| Formula | Space group | Case | Method | Remark | Result |
|---|---|---|---|---|---|
| ordered InTe₀.₅Se₀.₅ | - | atomically thin sheet | GW (G₀W₀@HSE06) | - | calculated smallest direct gap 2.692 eV |
| trigonal CuAg₃Au₃In₃ | P3m1, #156 | at the lattice parameters of CuNi₃Au₃In₃ | v2-sregTM | - | density of states N(E) averaged over approximately E_F ± 0.2 eV 0.315 states/eV per atom |
| hexagonal Hf₃C₂Sb | P6₃/mmc, #194 | (0001) plane strained biaxially by -0.75% | r²SCAN | - | strain along the (0001) plane normal 0.505 % |
| monoclinic VO₂ | C2/m, #12 | at the lattice parameters of MnO₂ | PBEsol | - | density of states N(E) averaged over approximately E_F ± 0.2 eV 0.444 states/eV per atom; spin polarization near the Fermi level 94.91 %; maximum atom-resolved spin moment 1.000 μB |
| CsCdIrCl6 | P312 | on the lattice of CsMgIrCl6 | PBEsol | doubtful | directional harmonic mean hole mass ⟨1/m_h*⟩⁻¹ 2.813 m_0 |
| orthorhombic UWB₄ | Cmmm, #65 | +3% (001) biaxial strain, out-of-plane dimension fixed | AM05+SOC | - | density of states N(E) averaged over approximately E_F ± 0.4 eV 0.851 states/eV per atom; largest absolute orbital contribution to an atom's magnetic moment 0.843 μB |
| tetragonal ordered AlP₀.₅Sb₀.₅ | I4̄2d, #122 | -2.4% strain applied along the [100] axis | HSE06 | - | length of lattice vector c 11.65 Å; density ρ 3.539 g/cm3; ⟨d_NN⟩ 2.449 Å; shortest P–X distance (X in the first shell) 2.384 Å; longest center-to-vertex distance in the P coordination polyhedron 2.389 Å; average strain perpendicular to the loading direction 0.803 % |
| tetragonal Y₂Cu₂In | P4/mbm, #127 | +0.8% strain applied along the [110] axis | r²SCAN | - | average strain perpendicular to the loading direction -0.263 % |